First-principles data

When a neutral missing titanium atom (VTi) (site 2 of 2) in hexagonal Ti6CuAl (space group P-6m2) (24-atom cell, chemical potentials of the pure elements) is calculated with r2SCAN+D3(BJ)-ATM, the defect formation enthalpy ΔH_f is 1.99 eV.
We ran OFR2 on a neutral missing silicon atom (VSi) (site 1 of 2) in orthorhombic Ba2ZnSi3 (space group Fmmm) (24-atom cell, chemical potentials of the pure elements) (remark: doubtful: it includes the strain energy of another functional's geometry) and found that its defect formation enthalpy ΔH_f is 2.16 eV.
We ran DFT (LDA) on a neutral missing magnesium atom (VMg) (11-fold site) in hexagonal CaMg6In4 (space group P-6m2) (33-atom cell, chemical potentials of the pure elements) (remark: doubtful: it includes the strain energy of another functional's geometry) and found that its defect formation enthalpy ΔH_f is 0.97 eV.
When neutral silver on the aluminum site (AgAl) in tetragonal Ag2Zn5Al (space group I4/mmm) (32-atom cell, chemical potentials of the pure elements) is calculated with DFT-HSE06 (remark: doubtful: it includes the strain energy of another functional's geometry), the defect formation enthalpy ΔH_f is -0.50 eV.
When a neutral missing scandium atom (VSc) (12-fold site) in hexagonal Sc6RuBi2 (space group P-62m) (27-atom cell, chemical potentials of the pure elements) is calculated with TM (remark: doubtful: it includes the strain energy of another functional's geometry), the defect formation enthalpy ΔH_f is 2.35 eV.
When a neutral aluminum self-interstitial (Al_i) in trigonal Hf2CoCu3Al2 (space group P3m1) (32-atom cell, chemical potentials of the pure elements) is calculated with PET-OMat-S (machine-learned potential), the defect formation enthalpy ΔH_f is 0.47 eV.
We ran DFT-r2SCAN on neutral phosphorus on the arsenic site (PAs) in tetragonal CaNi4AsP2 (space group P4/mmm) (32-atom cell, chemical potentials of the pure elements) and found that its defect formation enthalpy ΔH_f is -0.75 eV.
When a neutral missing tin atom (VSn) in hexagonal Rh6In3B2Sn2 (space group P-62m) (26-atom cell, chemical potentials of the pure elements) is calculated with MS-PBEl (remark: doubtful: it includes the strain energy of another functional's geometry), the defect formation enthalpy ΔH_f is 3.70 eV.